Compound	Symmetry	System	Functional	Remark	Result
Pb5SnSe3Te3	Cm	neutral Sn-on-Te antisite (site 1 of 3), 36-atom cell	PBEsol	doubtful	net spin magnetisation per cell 0.097 Bohr magnetons; largest local spin magnetic moment μ_spin 0.018 Bohr magnetons
RbKPdBr4	Pmmm	Na substituting for Rb, 1 in 8	HSE06	-	ΔE_sub 0.8 eV
ScNi4As2	P42/mnm	Zr substituting for Sc, 1 in 4	r2SCAN	-	unit-cell parameter a 7.043 Å; unit-cell parameter c 3.712 Å; ⟨d⟩ from the doped site to its 18 NNs 3.020 Å; ΔV_atom/V_atom -0.023 %
ordered In0.5Al0.5N	Pmn21, no. 31	neutral N monovacancy (V_N) (site 3 of 4), 32-atom cell	DD-RSH-CAM	doubtful	net spin magnetisation per cell 1 Bohr magnetons
Cd5S2SeTe2 (010)	Cm, no. 8	4.3 Å film	HISS+SOC	-	computed E_gap 3.1 eV
La3Cu	Imm2	-	r2SCAN	-	unit-cell parameter a 3.684 Å; b-axis lattice constant 11.36 Å; unit-cell parameter c 5.781 Å; density 6.593 g cm⁻³; mean nearest-neighbour (NN) spacing 3.051 Å; minimum interatomic distance 3.044 Å
Co3Si7	Im-3m, no. 229	Ge substituting for Si (Ge_Si) (4-fold site), 1 in 28	r²SCAN0	doubtful	computed maximum gap around the Fermi energy 1.208 eV; computed HOMO-LUMO gap 1.208 eV
IrPt8 (110)	I4/mmm, no. 139	11.7 Å film	HISS	-	DOS near EF (about ±0.2 eV) 1.013 states/eV per atom
Y3Sb2S	P-3m1	(10-10) surface, 14.4 Å film	r²SCAN+rVV10	doubtful	DOS near EF (about ±0.2 eV) 0.431 states/eV per atom
BaLaAu4	-	(11-20) film, about 7 Å thick (on the ordered crystal's own axes)	PBEsol	-	WF 3.5 eV
In3Al2As4Sb (010)	Imm2, no. 44	6.4 Å film	HSE06	-	E_vac − E_VBM 5.0 eV
Nb2VW	P4/mmm, no. 123	Fe substituting for vanadium (Fe_V), 1 in 8	MACE-MPA-0 (machine-learned potential)	not the ground state	ΔE_sub -0.1 eV
Sc3Se2S (100)	Immm, no. 71	3.7 Å film	N12	-	DOS near EF (about ±0.2 eV) 0.718 states/eV per atom
TiVRhGa	F-43m	-	r²SCAN+D3(BJ)-ATM	-	magnetization M 0.7 Bohr magnetons per atom
SrFe2P2 (101)	I4/mmm, no. 139	7.1 Å film	PBEsol	-	DOS near EF (about ±0.2 eV) 0.906 states/eV per atom; spin polarization near the Fermi level -43.30 %; largest local spin magnetic moment μ_spin 1.553 Bohr magnetons
ScFeAl	Amm2, no. 38	neutral Sc monovacancy (V_Sc) (next to 5 Al, 7 Fe and 4 Sc), 36-atom cell	r2SCAN	-	DOS near EF (about ±0.4 eV) 0.671 states/eV per atom; spin polarization near the Fermi level -31.34 %; net spin magnetisation per cell 21.69 Bohr magnetons; largest local spin magnetic moment μ_spin 2.587 Bohr magnetons